KTbMo2O8 [Pbcn]; r²SCAN; electrons per atom (filled shells, K 3p): 6.0; band centre from the valence band top (filled shells, K 3p): -10.79 eV; electrons per atom (filled shells, Tb 5d): 1.1; band centre from the valence band top (filled shells, Tb 5d): -2.92 eV; electrons per atom (filled shells, Mo 4d): 3.4; band centre from the valence band top (filled shells, Mo 4d): -3.74 eV
VCaSb2O8 [Cmmm]; r2SCAN+U; distance to the next valence band of its spin: 0.88 eV
InCaKTe3 [Cmcm]; r2SCAN+rVV10; volume: 35.5 Å³ per atom
Ru3Y2Si5 [Ibam]; r²SCAN; mean Bader basin volume (Y): 14.3 Å³; mean Bader basin volume (Ru): 19.6 Å³; mean Bader basin volume (Si): 14.9 Å³
Ni2CuSbO6 [P1]; r2SCAN+U; mean Bader basin volume (Cu): 9.1 Å³; mean Bader basin volume (Ni): 8.3 Å³; mean Bader basin volume (Sb): 9.3 Å³; mean Bader basin volume (O): 11.4 Å³
MnGeO [Pmn2_1]; r²SCAN; nearest neighbours (Ge–O): 1.93 Å; nearest neighbours (Mn–O): 2.08 Å
Li8N2Po [I4_1md]; r2SCAN shifted to the HSE06 gap + SOC; refractive index at 589 nm (across c): 2.65; refractive index at 589 nm (along c): 2.63
AgCSO3F3 [R-3]; r2SCAN+rVV10; electron density of states mass: 1.8 m_e; effective density of conduction states at 300 K: 5.8e+19 per cm³; distance to the next conduction band: 2.89 eV; hole mass: 2.9 m_e; hole density of states mass: 6.0 m_e; effective density of valence states at 300 K: 3.7e+20 per cm³
NiRu3Rh2 [P-1]; r²SCAN; plasma frequency: 3.64 eV; rms Fermi velocity: 2.47 ×10⁵ m/s; resistivity times mean free path: 10.3 ×10⁻¹⁶ Ω m²; lowest plasma frequency: 3.40 eV; highest plasma frequency: 3.91 eV; resistivity times mean free path along best axis: 8.72 ×10⁻¹⁶ Ω m²
CuPd14Ge [Amm2]; r²SCAN; resistivity times mean free path along worst axis: 19.6 ×10⁻¹⁶ Ω m²; spin polarisation of current: 1 %
VScKCl6 [P-31c]; r2SCAN+U+rVV10 shifted to the HSE06 gap; refractive index at long wavelengths: 1.72; electronic permittivity: 2.97; refractive index at 589 nm: 1.76; birefringence at long wavelengths: 0.033; birefringence at 589 nm: 0.044; Abbe number: 27
Pt5Pd2B2 [P-1]; r²SCAN; nearest neighbours (Pt–B): 2.01 Å; nearest neighbours (Pd–B): 2.13 Å